First-principles data

When CuNi2O3 (space group I4/mmm) is calculated with r2SCAN, the calculated density is 6.98 g/cc, the energy relative to the most stable decomposition products is 80 meV atom⁻¹, the cohesive energy is 4.57 eV atom⁻¹ and the N(EF) is 0.44 per eV per atom.
We ran r2SCAN+U on BaSrFeO4 (space group Aea2) and found that its calculated density is 5.75 g/cc and its energy relative to the most stable decomposition products is 13 meV atom⁻¹.
We ran r2SCAN+U on Li2O3Ti (space group C2/m) and found that its calculated density is 3.44 g/cc and its energy relative to the most stable decomposition products is -55 meV atom⁻¹. In experiments on Li2O3Ti (β, C2/c), the density is 3.413 g/cm³ (ceramic, biphasic sample, nominal 20 mol% Li2O3Ti in Li4SiO4, XRD Rietveld refinement).
We ran PBE on CTi2 (space group Fd-3m) and found that its calculated density is 4.45 g/cc, its energy relative to the most stable decomposition products is -19 meV atom⁻¹, its cohesive energy is 6.81 eV atom⁻¹ and its N(EF) is 0.38 per eV per atom.
When Hf2O7W (space group C2221) is calculated with PBE, the calculated density is 7.51 g/cc, the energy relative to the most stable decomposition products is 28 meV atom⁻¹ and the cohesive energy is 7.23 eV atom⁻¹.
When K4PdSe4 (space group Ama2) is calculated with r2SCAN+rVV10, the calculated density is 3.16 g/cc and the cohesive energy is 3.08 eV atom⁻¹.
We ran r2SCAN+rVV10 on Cl16ScTi6 (space group P-3m1) and found that its calculated density is 3.08 g/cc, its energy relative to the most stable decomposition products is 37 meV atom⁻¹, its cohesive energy is 4.36 eV atom⁻¹ and its N(EF) is 0.27 per eV per atom.
We ran r2SCAN on Cs2PbSn (space group C2/c) and found that its calculated density is 4.89 g/cc, its energy relative to the most stable decomposition products is 10 meV atom⁻¹ and its cohesive energy is 2.26 eV atom⁻¹.
We ran r2SCAN+rVV10 on AgClSrTe (space group P4/nmm) and found that its calculated density is 5.66 g/cc, its energy relative to the most stable decomposition products is 18 meV atom⁻¹ and its cohesive energy is 3.85 eV atom⁻¹.
We ran r2SCAN on CuOsSc2 (space group Fm-3m) and found that its calculated density is 8.61 g/cc, its cohesive energy is 5.44 eV atom⁻¹ and its N(EF) is 0.58 per eV per atom.
When HfOsReTa (space group Pnma) is calculated with PBE, the calculated density is 18.15 g/cc, the energy relative to the most stable decomposition products is 62 meV atom⁻¹, the cohesive energy is 8.17 eV atom⁻¹ and the N(EF) is 0.19 per eV per atom.
We ran r2SCAN on BIr5ReTa2 (space group P4/nmm) and found that its calculated density is 19.86 g/cc, its energy relative to the most stable decomposition products is 112 meV atom⁻¹, its cohesive energy is 7.83 eV atom⁻¹ and its N(EF) is 0.32 per eV per atom.
We ran r2SCAN on CaO2 (space group I4/mmm) and found that its calculated density is 3.33 g/cc, its energy relative to the most stable decomposition products is 76 meV atom⁻¹ and its cohesive energy is 4.67 eV atom⁻¹. Experimentally, it has a density of 3.23 g/cm³.
We ran r2SCAN+U on Cl3Co8O17P4 (space group P1) and found that its calculated density is 3.97 g/cc and its energy relative to the most stable decomposition products is 31 meV atom⁻¹.
When LiMn3O6 (space group P2/m) is calculated with r2SCAN+U, the calculated density is 3.66 g/cc.
When CCo3U (space group Pm-3m) is calculated with r2SCAN, the calculated density is 11.39 g/cc, the cohesive energy is 5.35 eV atom⁻¹ and the N(EF) is 1.291 per eV per atom.
We ran r2SCAN+U on LiNi2O4 (space group Imma) and found that its calculated density is 4.86 g/cc, its energy relative to the most stable decomposition products is 121 meV atom⁻¹ and its N(EF) is 0.30 per eV per atom.
We ran PBE on In2LiMg2Pt (space group F222) and found that its calculated density is 6.67 g/cc, its energy relative to the most stable decomposition products is 92 meV atom⁻¹, its cohesive energy is 2.82 eV atom⁻¹ and its N(EF) is 0.41 per eV per atom.
When MgPRb (space group P4/nmm) is calculated with PBE, the calculated density is 2.85 g/cc, the energy relative to the most stable decomposition products is -125 meV atom⁻¹ and the cohesive energy is 2.55 eV atom⁻¹.
We ran r2SCAN+rVV10 on RaTe2 (space group I4/mcm) and found that its calculated density is 6.45 g/cc, its energy relative to the most stable decomposition products is 9 meV atom⁻¹ and its cohesive energy is 3.58 eV atom⁻¹.
When NaCo3O6 (space group Cm) is calculated with r2SCAN+rVV10, the calculated density is 4.42 g/cc, the energy relative to the most stable decomposition products is 22 meV atom⁻¹ and the cohesive energy is 4.69 eV atom⁻¹.
When LiMnPO4·3H2O (space group P31c) is calculated with r2SCAN+U+rVV10, the calculated density is 2.75 g/cc and the energy relative to the most stable decomposition products is 42 meV atom⁻¹.
We ran r2SCAN+rVV10 on Ni5O12U2 (space group R-3) and found that its calculated density is 7.75 g/cc, its energy relative to the most stable decomposition products is 50 meV atom⁻¹, its cohesive energy is 5.74 eV atom⁻¹ and its N(EF) is 0.05 per eV per atom.
We ran r2SCAN+rVV10 on MnV (space group Pm-3m) and found that its calculated density is 6.81 g/cc, its energy relative to the most stable decomposition products is -59 meV atom⁻¹, its cohesive energy is 4.43 eV atom⁻¹ and its N(EF) is 0.58 per eV per atom.
When orthorhombic perovskite CaCoO3 (space group Pnma) is calculated with r2SCAN, the calculated density is 4.65 g/cc, the energy relative to the most stable decomposition products is 69 meV atom⁻¹, the cohesive energy is 5.02 eV atom⁻¹ and the N(EF) is 0.22 per eV per atom.
We ran r2SCAN on BaCrO3 (space group P63/mmc) and found that its calculated density is 5.76 g/cc, its cohesive energy is 5.43 eV atom⁻¹ and its N(EF) is 0.46 per eV per atom.
We ran r2SCAN on CuO4S (space group Cmcm) and found that its calculated density is 3.99 g/cc, its energy relative to the most stable decomposition products is 17 meV atom⁻¹ and its cohesive energy is 4.24 eV atom⁻¹. Experiment gives CuO4S (Pnma) a cohesive energy of 2385.2 kJ/mol (298 K). Experiment gives CuO4S (chalcocyanite, Pnma) a density of 3.89 g/cm³ (calculated from the cell, X-ray cell).
When SmAu4Cd3 (space group Im-3m) is calculated with r2SCAN, the calculated density is 12.85 g/cc, the energy relative to the most stable decomposition products is 159 meV atom⁻¹ and the N(EF) is 0.39 per eV per atom.
We ran r2SCAN+rVV10 on Cl2Hf (space group R3m) and found that its calculated density is 6.67 g/cc, its energy relative to the most stable decomposition products is 13 meV atom⁻¹ and its cohesive energy is 4.98 eV atom⁻¹.
We ran r2SCAN on LuAu3 (space group Pmmn) and found that its calculated density is 16.71 g/cc, its energy relative to the most stable decomposition products is -8 meV atom⁻¹, its cohesive energy is 4.39 eV atom⁻¹ and its N(EF) is 0.33 per eV per atom.
We ran r2SCAN on CsO3V (space group Pbcm) and found that its calculated density is 3.97 g/cc, its energy relative to the most stable decomposition products is -32 meV atom⁻¹ and its cohesive energy is 5.33 eV atom⁻¹.
We ran r2SCAN on F6RbSb (space group P42/mcm) and found that its calculated density is 3.64 g/cc, its energy relative to the most stable decomposition products is 14 meV atom⁻¹ and its cohesive energy is 3.85 eV atom⁻¹.